Q: What does hybrid DFT (HSE06) give for rhombohedral Mg2LaTaO6 in R-3?
A: The volume is 12.8 Å^3/atom.

Task: estimate the DFT (r2SCAN) result for cubic CaLaZn4 in F-43m.
Answer: density of electronic states g(E) within roughly 0.2 eV on either side of the Fermi level 0.485 states/eV per atom, isotropically averaged Drude plasma energy 4.268 eV and ρ0λ averaged over transport directions 16.06 10⁻¹⁶ Ω m²

Task: estimate the r2SCAN+D3(BJ)-ATM result for CdZnSeTe in Pmm2.
Answer: volume 28.3 Å^3/atom

Task: estimate the DFT (LDA) result for rhombohedral Si2Se3 in R-3m.
Answer: bulk elastic modulus 41 GPa

Task: estimate the hybrid DFT (HSE06) result for tetragonal MoRu2Ni2 in I4mm.
Answer: density of electronic states g(E) within roughly 0.2 eV on either side of the Fermi level 0.801 states/eV per atom, shear modulus (VRH average) 116.8 GPa, Young's modulus (Voigt–Reuss–Hill average) 307.9 GPa, elastic stiffness coefficient c11 440.8 GPa, elastic stiffness coefficient c12 176.0 GPa and elastic stiffness coefficient c13 235.6 GPa

Q: What does DFT-PBEsol give for orthorhombic TaCuAl in Imma?
A: The formation energy from the elements is -0.28 eV per atom.

Task: estimate the DFT (r2SCAN) result for SrPt2Ga3 in P6/mmm.
Answer: bulk elastic modulus 106 GPa

Q: What does DFT (r2SCAN) give for Al4N2PSb in Cm (remark: without LO-TO splitting)?
A: The highest Γ-point phonon frequency is 650 cm-1.

Task: estimate the hybrid DFT (HSE06) result for trigonal ordered Ga0.625Al0.375As in P3m1.
Answer: theoretical direct gap Eg,dir 1.645 eV

Q: What does WC give for cubic Nb3Zn in Pm-3m (remark: without LO-TO splitting)?
A: The highest Γ-point phonon frequency is 241 cm-1.

Task: estimate the DFT-PBEsol result for orthorhombic ordered In0.6Ga0.4N in Imm2 (remark: doubtful: the gap is so narrow that the bands may be crossed or inverted).
Answer: theoretical direct gap Eg,dir 0.116 eV

Task: estimate the HSEsol result for NiAs-type CrS (at the lattice parameters of NbS) (remark: doubtful; without LO-TO splitting).
Answer: highest Γ-point phonon frequency 292 cm-1